According to GFN1-xTB (tight binding), Ga7N2P5 (space group R3m) (+1% biaxial strain in the (0001) plane) has a strain energy of 1.920 meV per atom and an avg. in-plane stress (+ = tension) of 1.516 GPa.
According to r2SCAN, Fe2P-type dinickel phosphide (-3.6% uniaxial strain along [0001], other dimensions held) (remark: doubtful) has a strain energy of 12.12 meV per atom.
According to PBEsol, Cd2HgF6 (space group P-3m1) (+3% biaxial strain in the (0001) plane) has a strain energy of 5.727 meV per atom and an avg. in-plane stress (+ = tension) of 2.336 GPa.
At the PBE level, PtNi3AuZn3 (space group P-4m2) (-1.6% biaxial strain in the (100) plane) shows a strain energy of 3.843 meV per atom and an avg. in-plane stress (+ = tension) of -2.929 GPa.
According to MACE-MPA-0 (machine-learned potential), ordered Ta0.5Nb0.5Ir (space group P4/mmm) (-1.6% biaxial strain in the (001) plane) has a strain energy of 12.50 meV per atom and an avg. in-plane stress (+ = tension) of -7.739 GPa.
At the PET-OMat-S+D3(BJ) (machine-learned potential) level, ordered W0.5Mo0.5S2 (space group P-6m2) (+1.5% biaxial strain in the (0001) plane) shows a strain energy of 6.474 meV per atom and an avg. in-plane stress (+ = tension) of 3.858 GPa.
According to SevenNet-l3i5+D3(BJ) (machine-learned potential), ordered W0.5Mo0.5S1.75Se0.25 (space group P3m1) (+1% biaxial strain in the (0001) plane) has a strain energy of 2.879 meV per atom and an avg. in-plane stress (+ = tension) of 2.557 GPa.
According to PBEsol, Sr2HfTiO6 (space group Amm2) (-1.5% uniaxial strain along [010]) has a strain energy of 2.281 meV per atom and a uniaxial normal stress (compression negative) of -3.603 GPa.
According to SevenNet-0 (machine-learned potential), dilithium cuprate (space group C2/c) (-0.5% uniaxial strain along [100]) has a strain energy of 0.069 meV per atom and a uniaxial normal stress (compression negative) of -0.429 GPa.
According to PET-MAD-S 1.6+D3(BJ) (machine-learned potential), trigonal tellurium (-2% biaxial strain in the (0001) plane) has a strain energy of 1.600 meV per atom and an avg. in-plane stress (+ = tension) of -0.371 GPa.
According to LDA, InGa3Se3S (space group P3m1) (-1.6% biaxial strain in the (0001) plane) has a strain energy of 4.460 meV per atom and an avg. in-plane stress (+ = tension) of -1.899 GPa.
At the PET-OMat-S (machine-learned potential) level, Fe2RuPd2Ni3 (space group Pmm2) (-0.75% biaxial strain in the (010) plane) shows a strain energy of 1.154 meV per atom and an avg. in-plane stress (+ = tension) of -1.891 GPa.
At the PBEsol level, ordered AlP0.5As0.25Sb0.25 (space group Pmm2) (-3% biaxial strain in the (010) plane, other dimensions held) shows a strain energy of 24.49 meV per atom and an avg. in-plane stress (+ = tension) of -5.914 GPa.
According to MACE-MPA-0 (machine-learned potential), HgMnS2 (space group Cm) (-1.6% biaxial strain in the (001) plane) has a strain energy of 2.872 meV per atom and an avg. in-plane stress (+ = tension) of -1.162 GPa.
According to SevenNet-l3i5 (machine-learned potential), Au2PdInSn4 (space group P2/m) (+0.75% biaxial strain in the (001) plane) has a strain energy of 0.453 meV per atom and an avg. in-plane stress (+ = tension) of 0.386 GPa.
According to SevenNet-0 (machine-learned potential), GaTaCGe (space group P3m1) (-2% biaxial strain in the (0001) plane) (remark: doubtful: it relaxed to a cell whose proportions differ from the given one's by over 8%) has a strain energy of 4.480 meV per atom and an avg. in-plane stress (+ = tension) of -2.127 GPa.
At the PET-OMAD-S (machine-learned potential) level, GeSi3C3Sn (space group P3m1) (+1.5% biaxial strain in the (0001) plane) shows a strain energy of 4.862 meV per atom and an avg. in-plane stress (+ = tension) of 3.803 GPa.
According to PBE+D3(BJ), BiSb3SeTe5 (space group R3m) (+1.5% shear strain between [100] and [010]) has a strain energy of 0.661 meV per atom and a τ of 0.452 GPa.
According to PBE, cuprite-type argentous oxide (-1.6% biaxial strain in the (001) plane) has a strain energy of 0.326 meV per atom and an avg. in-plane stress (+ = tension) of -0.188 GPa.
At the GFN1-xTB (tight binding) level, titanium(IV) oxide (space group P6222) (+4.5% shear strain between [1-100] and [11-20]) shows a strain energy of 2.061 meV per atom and a τ of 0.862 GPa.
At the PBE level, antifluorite Rb2Se (space group Fm-3m) (+0.8% biaxial strain in the (110) plane) shows a strain energy of 0.379 meV per atom and an avg. in-plane stress (+ = tension) of 0.185 GPa.
At the PET-MAD-S 1.6+D3(BJ) (machine-learned potential) level, Ca2WMoO8 (space group C2) (-3.6% uniaxial strain along [010]) shows a strain energy of 0.970 meV per atom and a uniaxial normal stress (compression negative) of -0.274 GPa.
At the SevenNet-l3i5 (machine-learned potential) level, Ni4SiGe3 (space group Pm) (-2.25% biaxial strain in the (010) plane, other dimensions held) shows a strain energy of 13.80 meV per atom and an avg. in-plane stress (+ = tension) of -7.967 GPa.
At the PBEsol level, rock salt lead monoselenide (space group Fm-3m) (+0.5% biaxial strain in the (111) plane) shows a strain energy of 0.302 meV per atom and an avg. in-plane stress (+ = tension) of 0.362 GPa.
According to PBE+D3, BaCu2S2 (space group I4/mmm) (-1% uniaxial strain along [100]) has a strain energy of 0.697 meV per atom and a uniaxial normal stress (compression negative) of -1.175 GPa.
At the PBEsol level, magnesium germanium nitride (space group R3m) (-0.75% biaxial strain in the (0001) plane) shows a strain energy of 1.520 meV per atom and an avg. in-plane stress (+ = tension) of -2.571 GPa.
At the PET-OMAD-S (machine-learned potential) level, Al2CS (space group R3m) (+0.5% uniaxial strain along [1-100]) shows a strain energy of 0.222 meV per atom and a uniaxial normal stress (compression negative) of 0.930 GPa.
At the PBEsol level, ordered Ga0.5Al0.5As (space group P3m1) (-2.4% biaxial strain in the (0001) plane) shows a strain energy of 14.17 meV per atom and an avg. in-plane stress (+ = tension) of -4.230 GPa.
According to PBEsol, ordered Sc0.5In0.5N (space group P4/mmm) (+1.12% shear strain between [100] and [001]) has a strain energy of 0.601 meV per atom and a τ of 1.447 GPa.
At the PBE level, Y3InN4 (space group R-3m) (+2.4% biaxial strain in the (0001) plane) shows a strain energy of 17.49 meV per atom and an avg. in-plane stress (+ = tension) of 7.858 GPa.
At the MACE-MPA-0 (machine-learned potential) level, MnFePtNi9 (space group P3m1) (-0.8% biaxial strain in the (0001) plane) shows a strain energy of 2.055 meV per atom and an avg. in-plane stress (+ = tension) of -3.614 GPa.
At the PET-OMat-S (machine-learned potential) level, WMo2 (space group Fmmm) (+3% uniaxial strain along [001]) shows a strain energy of 13.01 meV per atom and a uniaxial normal stress (compression negative) of 8.678 GPa.